[GGA-PBEsol] Rb2NaNF6 (space group Fm-3m): shear modulus (VRH average) = 29.78 GPa, E_VRH = 75.20 GPa, C44 = 28.49 GPa, polycrystalline shear wave velocity = 2.754 km/s, Debye temperature from elastic constants = 381.8 K
[PET-OMAD-S (machine-learned potential)] BaIr2Ga5 (space group Immm): shear modulus (VRH average) = 31.02 GPa, E_VRH = 78.23 GPa, Poisson's ratio (Hill) = 0.261, longitudinal sound velocity vl (polycrystalline) = 3.244 km/s, polycrystalline shear wave velocity = 1.844 km/s, Debye temperature from elastic constants = 225.6 K
[PET-OMat-S (machine-learned potential)] Hf2TiTaO8 (space group C2/m): shear modulus (VRH average) = 96.98 GPa, E_VRH = 251.9 GPa, Poisson's ratio (Hill) = 0.299, longitudinal sound velocity vl (polycrystalline) = 6.441 km/s, polycrystalline shear wave velocity = 3.451 km/s, Debye temperature from elastic constants = 499.4 K
[PET-OMat-S (machine-learned potential)] Co2AgCu2 (space group I4mm): shear modulus (VRH average) = 51.34 GPa, E_VRH = 136.9 GPa, C11 = 215.8 GPa, C12 = 79.12 GPa, C13 = 120.6 GPa, C33 = 163.7 GPa
[SevenNet-0 (machine-learned potential)] OsAl2B2 (space group P4/mbm): shear modulus (VRH average) = 80.47 GPa, E_VRH = 217.9 GPa, C11 = 424.2 GPa, C12 = 233.5 GPa, C13 = 169.4 GPa, C33 = 302.2 GPa
[PET-OMAD-S (machine-learned potential)] TiW3S6Se2 (space group R-3m): shear modulus (VRH average) = 39.49 GPa, E_VRH = 100.6 GPa, C11 = 122.3 GPa, C12 = 50.23 GPa, C13 = 47.37 GPa, C33 = 134.0 GPa
[PET-MAD-S 1.6 (machine-learned potential)] Pb2HgSn3S6 (space group C2/m): shear modulus (VRH average) = 15.74 GPa, E_VRH = 40.37 GPa, Poisson's ratio (Hill) = 0.282, longitudinal sound velocity vl (polycrystalline) = 2.893 km/s, polycrystalline shear wave velocity = 1.594 km/s, Debye temperature from elastic constants = 178.6 K
[PET-MAD-S 1.6 (machine-learned potential)] U2Nb (space group P6/mmm): shear modulus (VRH average) = 28.11 GPa, E_VRH = 78.76 GPa, C11 = 189.3 GPa, C12 = 152.6 GPa, C13 = 81.77 GPa, C33 = 191.8 GPa
[SevenNet-0 (machine-learned potential)] CdPtF6 (space group P-31c): shear modulus (VRH average) = 13.48 GPa, E_VRH = 35.88 GPa, C11 = 44.73 GPa, C12 = 24.57 GPa, C13 = 31.09 GPa, C33 = 63.36 GPa
[MACE-MPA-0 (machine-learned potential)] Ca2ZnSO6 (space group R-3): shear modulus (VRH average) = 46.89 GPa, E_VRH = 126.8 GPa, Poisson's ratio (Hill) = 0.352, longitudinal sound velocity vl (polycrystalline) = 6.882 km/s, polycrystalline shear wave velocity = 3.288 km/s, Debye temperature from elastic constants = 503.2 K
[PET-OMat-S (machine-learned potential)] InSnAs (space group I4mm): shear modulus (VRH average) = 9.05 GPa, E_VRH = 24.49 GPa, C11 = 50.99 GPa, C12 = 41.00 GPa, C13 = 13.21 GPa, C33 = 33.49 GPa
[PET-MAD-S 1.6+D3(BJ) (machine-learned potential)] CaF2 (space group Pnma): shear modulus (VRH average) = 39.46 GPa, E_VRH = 103.2 GPa, Poisson's ratio (Hill) = 0.307, longitudinal sound velocity vl (polycrystalline) = 6.310 km/s, polycrystalline shear wave velocity = 3.330 km/s, Debye temperature from elastic constants = 482.2 K [lab value: CaF2 (Fm-3m): Young's modulus 98.6 GPa (polycrystal, hot-pressed); CaF2 (fluorite, Fm-3m): shear modulus 42.5 GPa, Poisson's ratio 0.29, longitudinal speed of sound 6.68 km/s (isotropic polycrystal average), transverse speed of sound 3.62 km/s (isotropic polycrystalline average), Debye temperature 474 K (calorimetric)]
[rVV10] NOCl (space group Pnma): shear modulus (VRH average) = 5.11 GPa, E_VRH = 13.79 GPa, Poisson's ratio (Hill) = 0.350
[SevenNet-0 (machine-learned potential)] Sr2B2SiO7 (space group P-421m): shear modulus (VRH average) = 71.65 GPa, E_VRH = 181.1 GPa, C11 = 226.9 GPa, C12 = 81.57 GPa, C13 = 78.78 GPa, C33 = 219.5 GPa
[PET-OMat-S (machine-learned potential)] TaPt4Al5 (space group P4/mmm): shear modulus (VRH average) = 36.00 GPa, E_VRH = 101.0 GPa, C11 = 189.6 GPa, C12 = 166.1 GPa, C13 = 166.2 GPa, C33 = 189.2 GPa
[r2SCAN meta-GGA] CsCl-type CoSi (remark: doubtful: the cell is unstable against strain in DFT): shear modulus (VRH average) = 85.92 GPa, E_VRH = 227.9 GPa, C11 = 310.9 GPa, C12 = 172.6 GPa, C44 = 99.30 GPa, Poisson's ratio (Hill) = 0.326
[SevenNet-0 (machine-learned potential)] FePt2Ni8 (space group C2/m): shear modulus (VRH average) = 47.92 GPa, E_VRH = 134.4 GPa, Poisson's ratio (Hill) = 0.403, longitudinal sound velocity vl (polycrystalline) = 5.010 km/s, polycrystalline shear wave velocity = 2.022 km/s, Debye temperature from elastic constants = 299.5 K
[PET-OMat-S (machine-learned potential)] NbV3O8 (space group P2/m): shear modulus (VRH average) = 93.13 GPa, E_VRH = 240.1 GPa, Poisson's ratio (Hill) = 0.289, longitudinal sound velocity vl (polycrystalline) = 8.185 km/s, polycrystalline shear wave velocity = 4.459 km/s, Debye temperature from elastic constants = 665.0 K
[PET-OMat-S (machine-learned potential)] Fe3Mo (space group Pm-3n), in the CrFe3 lattice: shear modulus (VRH average) = 87.87 GPa, E_VRH = 234.4 GPa, C11 = 482.9 GPa, C12 = 111.8 GPa, C44 = 50.49 GPa, Poisson's ratio (Hill) = 0.334
[Stillinger-Weber (force field)] Cd6HgTe7 (space group R3m): shear modulus (VRH average) = 19.06 GPa, E_VRH = 49.76 GPa, C11 = 70.19 GPa, C12 = 30.05 GPa, C13 = 27.51 GPa, C33 = 72.64 GPa
[MACE-MPA-0 (machine-learned potential)] K2InBiCl6 (space group R3): shear modulus (VRH average) = 5.02 GPa, E_VRH = 13.61 GPa, C11 = 23.38 GPa, C12 = 14.86 GPa, C13 = 12.47 GPa, C33 = 17.87 GPa
[MACE-MPA-0 (machine-learned potential)] Mn2Co2Al7 (space group C2/m): shear modulus (VRH average) = 62.64 GPa, E_VRH = 159.4 GPa, Poisson's ratio (Hill) = 0.273, longitudinal sound velocity vl (polycrystalline) = 6.537 km/s, polycrystalline shear wave velocity = 3.654 km/s, Debye temperature from elastic constants = 509.8 K
[MACE-MPA-0 (machine-learned potential)] Pb2Cd2SSe3 (space group Cm): shear modulus (VRH average) = 18.56 GPa, E_VRH = 49.40 GPa, Poisson's ratio (Hill) = 0.331, longitudinal sound velocity vl (polycrystalline) = 3.180 km/s, polycrystalline shear wave velocity = 1.598 km/s, Debye temperature from elastic constants = 180.2 K
[GGA-PBEsol] KIn3I4 (space group Cmmm): shear modulus (VRH average) = 6.54 GPa, E_VRH = 17.32 GPa, Poisson's ratio (Hill) = 0.325, longitudinal sound velocity vl (polycrystalline) = 2.351 km/s, polycrystalline shear wave velocity = 1.197 km/s